DFT results

When A15 V3Sb in Pm-3n is calculated with DFT-HSE06, the density of states within about 0.4 eV of the Fermi level is 0.356 states/eV per atom.
We ran DFT-HSE06 on a neutral Zn-on-Ga antisite in TiRh4Zn2Ga in P4/mmm (32-atom supercell, elemental reference states) (remark: doubtful: it includes the strain energy of another functional's geometry) and found that its defect formation energy is 0.92 eV.
We ran DFT-r2SCAN on a neutral missing C atom (site 1 of 3) in Nb6C5N in P-31m (36-atom supercell, elemental reference states) and found that its defect formation energy is 0.58 eV.
When a film, in (100) orientation, of PdAg3 (film thickness ca. 12 Å, {0001} surface in the underlying hexagonal setting, Li substitution at the outermost Ag positions) is calculated with DFT-PBEsol, the calculated band gap is 0.00 eV.
We ran DFT-PBEsol on a film, in (11-20) orientation, of TiV2C2 (around 7 Å in thickness, indices relative to the ordered structure's axes, outermost Ti exchanged for Cr) and found that its density of states within about 0.2 eV of the Fermi level is 0.726 states/eV per atom, its spin polarisation near the Fermi level is 14.52 % and its largest spin moment on one atom is 0.787 μB.
When a neutral Cr-on-Si antisite in CrSi2 in Fddd (Si-rich limit, 36-atom supercell) is calculated with PET-OMat-S (machine-learned potential), the defect formation energy is 2.00 eV.
When Ge incorporated on the B sublattice (site 1 of 4) in InAlB4N6 in P3m1 (dopant: Ge, 25%) is calculated with DFT-r2SCAN (remark: doubtful: the moment doesn't fit the electron count, so bands are partly filled on this k-mesh), the net spin moment of the cell is 0.804 μB and the largest spin moment on one atom is 0.226 μB.
When a (110) slab of RhNi4Al5 in P4/mmm (t_film = 6.1 Å) is calculated with DFT-r2SCAN, the mean distance to the nearest neighbour is 2.448 Å, the distance between the film's outermost nuclei is 4.309 Å and the shortest distance between two atoms is 2.371 Å.
When a (11-20) slab of NiB4 in R-3m (t_film = 7.2 Å) is calculated with DFT-PBEsol, the surface energy is 2.48 J/m².
When a neutral missing La atom (next to 6 La and 8 Mg) in Mg4La3Sc in P4/mmm (supercell of 32 atoms) is calculated with AM05, the density of states within about 0.4 eV of the Fermi level is 1.141 states/eV per atom.
When a neutral missing Te atom (next to 4 Zn) in MgZn2Te3 in I-4m2 (30-atom supercell, elemental reference states) is calculated with DFT-r2SCAN, the defect formation energy is 3.40 eV.
When As incorporated on the Se sublattice (site 2 of 2) in Cd2Hg3S3Se2 in Imm2 (1 out of 6) is calculated with DFT-r2SCAN, the lattice constant a is 4.224 Å, the lattice constant b is 4.236 Å, the lattice constant c is 30.24 Å, the mean distance from the doped site to its 4 nearest neighbours is 2.573 Å and the change in volume per atom is -0.253 %.